DFT results

Cl₄FK₂Ti (#123) by r²SCAN+U+rVV10 => density of states effective mass for electrons 17 mₑ, conduction-band effective DOS at room temperature 1.8e+21 cm⁻³, energy separation to the next conduction band of the same spin 0.00 eV, hole mass 38 mₑ, m*_DOS,h 15 mₑ, 300 K effective density of valence-band states NV 1.5e+21 cm⁻³
Tl₂Zn(H₂P₂O₇)₂·2H₂O (#2) by r2SCAN => density of states effective mass for electrons 1.6 mₑ, conduction-band effective DOS at room temperature 5.1e+19 cm⁻³, energy separation between the two lowest conduction bands 0.00 eV, hole mass 5.1 mₑ, m*_DOS,h 8.4 mₑ, 300 K effective density of valence-band states NV 6.1e+20 cm⁻³
AsIO₅ (#9) by r2SCAN => density of states effective mass for electrons 2.0 mₑ, conduction-band effective DOS at room temperature 7e+19 cm⁻³, energy separation between the two lowest conduction bands 0.75 eV, hole mass 1.4 mₑ, m*_DOS,h 1.9 mₑ, 300 K effective density of valence-band states NV 6.7e+19 cm⁻³
Nb3O7F (Cmmm) by r2SCAN => density of states effective mass for electrons 1.4 mₑ, conduction-band effective DOS at room temperature 4.3e+19 cm⁻³, energy separation between the two lowest conduction bands 0.57 eV, hole mass 2.4 mₑ, m*_DOS,h 4.8 mₑ, 300 K effective density of valence-band states NV 2.6e+20 cm⁻³
CsBe2UCl8 (R-3) by r²SCAN+U => density of states effective mass for electrons 18 mₑ, conduction-band effective DOS at room temperature 2e+21 cm⁻³, energy separation to the next conduction band of the same spin 0.01 eV, absolute energy difference between the majority- and minority-spin conduction band edges 0.73 eV, m*_DOS,h 29 mₑ, 300 K effective density of valence-band states NV 3.8e+21 cm⁻³
F₆NO₂Sb (#65) by r²SCAN+rVV10 => density of states effective mass for electrons 12 mₑ, conduction-band effective DOS at room temperature 1.1e+21 cm⁻³, energy separation between the two lowest conduction bands 0.03 eV, hole mass 8.6 mₑ, m*_DOS,h 15 mₑ, 300 K effective density of valence-band states NV 1.4e+21 cm⁻³
BaNaO₇ScSi₂ (#11) by r2SCAN => density of states effective mass for electrons 0.57 mₑ, conduction-band effective DOS at room temperature 1.1e+19 cm⁻³, energy separation between the two lowest conduction bands 0.15 eV, hole mass 2.9 mₑ, m*_DOS,h 4.5 mₑ, 300 K effective density of valence-band states NV 2.4e+20 cm⁻³
K2Se3 (Cmc21) by r²SCAN+rVV10 => density of states effective mass for electrons 0.96 mₑ, conduction-band effective DOS at room temperature 2.4e+19 cm⁻³, energy separation between the two lowest conduction bands 0.97 eV, hole mass 1.9 mₑ, m*_DOS,h 3.7 mₑ, 300 K effective density of valence-band states NV 1.8e+20 cm⁻³
K₃O₆Sb₂Tm (#164) by r2SCAN => density of states effective mass for electrons 1.2 mₑ, conduction-band effective DOS at room temperature 3.1e+19 cm⁻³, energy separation between the two lowest conduction bands 1.14 eV, hole mass 1.3 mₑ, m*_DOS,h 1.2 mₑ, 300 K effective density of valence-band states NV 3.5e+19 cm⁻³
KNbI3Cl3 (R3m) by r²SCAN+rVV10 => density of states effective mass for electrons 6.0 mₑ, conduction-band effective DOS at room temperature 3.7e+20 cm⁻³, energy separation between the two lowest conduction bands 0.00 eV, hole mass 1.1 mₑ, m*_DOS,h 2.9 mₑ, 300 K effective density of valence-band states NV 1.3e+20 cm⁻³
K3V5O14 (P31m) by r2SCAN => density of states effective mass for electrons 5.8 mₑ, conduction-band effective DOS at room temperature 3.5e+20 cm⁻³, energy separation between the two lowest conduction bands 0.00 eV, hole mass 4.3 mₑ, m*_DOS,h 11 mₑ, 300 K effective density of valence-band states NV 9.2e+20 cm⁻³
LiPb₂Se₄Y (#10) by r²SCAN+rVV10 => density of states effective mass for electrons 0.92 mₑ, conduction-band effective DOS at room temperature 2.2e+19 cm⁻³, energy separation between the two lowest conduction bands 0.19 eV, hole mass 0.32 mₑ, m*_DOS,h 0.30 mₑ, 300 K effective density of valence-band states NV 4.1e+18 cm⁻³
CrCu₂Se₄ (#111) by r²SCAN+rVV10 => density of states effective mass for electrons 3.4 mₑ, conduction-band effective DOS at room temperature 1.5e+20 cm⁻³, energy separation between the two lowest conduction bands 0.01 eV, hole mass 0.70 mₑ, m*_DOS,h 1.6 mₑ, 300 K effective density of valence-band states NV 5.3e+19 cm⁻³
AgInF4 (C2/c) by r2SCAN => density of states effective mass for electrons 0.47 mₑ, conduction-band effective DOS at room temperature 8e+18 cm⁻³, energy separation between the two lowest conduction bands 4.15 eV, hole mass 16 mₑ, m*_DOS,h 22 mₑ, 300 K effective density of valence-band states NV 2.5e+21 cm⁻³
BrFeO₃Sr₂ (#129) by r²SCAN+U+rVV10 => density of states effective mass for electrons 18 mₑ, conduction-band effective DOS at room temperature 1.9e+21 cm⁻³, energy separation to the next conduction band of the same spin 0.00 eV, hole mass 1.2 mₑ, m*_DOS,h 4.0 mₑ, 300 K effective density of valence-band states NV 2e+20 cm⁻³
BaEr2ZnO5 (Pnma) by r2SCAN => density of states effective mass for electrons 0.84 mₑ, conduction-band effective DOS at room temperature 1.9e+19 cm⁻³, energy separation between the two lowest conduction bands 0.02 eV, hole mass 1.1 mₑ, m*_DOS,h 1.8 mₑ, 300 K effective density of valence-band states NV 6e+19 cm⁻³